## α-cristobalite SiO2(101) surface with 4.9 single silanol groups per nm², band of the Si-O stretch of OH bonded to Si (mixed with the motion of the slab's own bonds; 3 modes per cell) at the reacting site after the step Ga-O-H* + HfCl4 → Ga-O-HfCl3* + HCl (earlier: GaMe3 binds at O-H and loses Me as CH4, then H2O replaces the grafted group's Me with OH, releasing CH4 (twice)), 1.6 nm² surface cell
r2SCAN+rVV10 results
remark: such values missed their lab check in r2SCAN+rVV10; the product may have lower forms
intensity-weighted mean harmonic frequency: 961 cm⁻¹
harmonic vibrational frequency upon H-to-D isotopic substitution: 938 cm⁻¹

## β-Si3N4(0001) with 6.0 NH2 and 6.0 NH per nm², band of the antisymmetric N-H stretch of hydrogen-bonded NH2 bonded to Hf and Si (mixed with the N-H stretch of weakly hydrogen-bonded NH2 bonded to Hf and Si; one mode per cell) at the reacting site after the step N-H* + HfI4 → N-HfI3* + HI, 1.5 nm² cell
rev-vdW-DF2 results
remark: such values missed their lab check in r2SCAN+rVV10; the product may have lower forms
harmonic wavenumber: 3375 cm⁻¹

## Ru(0001)-(2×2)-O (hcp hollow, 1/4 ML), band of the antisymmetric deformation of CH3 bonded to three Ru (the higher in wavenumber of 2 such; one mode per cell) at the reacting site after the step AlMe3 → AlMe2* + Me*, 1.0 nm² surface cell
r2SCAN+rVV10 results
remark: such values missed their lab check in r2SCAN+rVV10; the product may have lower forms
harmonic wavenumber: 1421 cm⁻¹
harmonic vibrational frequency upon H-to-D isotopic substitution: 1028 cm⁻¹

## amorphous InGaZnO4 with 6.9 OH/nm², band of the bend of OH bonded to Ga and Hf (the lower in wavenumber of 2 such; one mode per cell) at the reacting site after the step O-HfCl3* + H2O → O-HfCl2(OH)* + HCl (earlier: HfCl4 binds at O-H and loses Cl as HCl), 1.2 nm² surface cell
rev-vdW-DF2 results
remark: such values missed their lab check in r2SCAN+rVV10; one small patch, and a learned potential made the glass; other bonds also changed, which the equation doesn't show; the product may have lower forms
harmonic wavenumber: 671 cm⁻¹

## pristine Ir(111), band of the antisymmetric C-H stretch of CH3 bonded to Ir (2 modes per cell) at the reacting site after the step GaMe3 → GaMe2* + Me*, 1.0 nm² surface cell
GGA-PBEsol results
remark: such values missed their lab check in r2SCAN+rVV10; the product may have lower forms
intensity-weighted mean harmonic frequency: 3022 cm⁻¹

## aminated m-HfO2(001) carrying 3.8 μ2-NH2 and 3.8 μ2-OH per nm², band of the N-H stretch of NH bonded to two Hf and Mo (one mode per cell) at the reacting site after the step N-H* + MoO2Cl2 → N-MoO2Cl* + HCl, 1.1 nm² surface cell
GGA-PBEsol results
remark: such values missed their lab check in r2SCAN+rVV10; the product may have lower forms
harmonic wavenumber: 3401 cm⁻¹

## wurtzite gallium nitride, N interstitial neighboring Ga-site Sc (N_i–Sc_Ga), charge -1, C1 symmetry, local vibrational mode: the 2nd highest of 5
PBEsol at r2SCAN's lattice results
remark: the structure may be metastable in r2SCAN
harmonic wavenumber: 801 cm⁻¹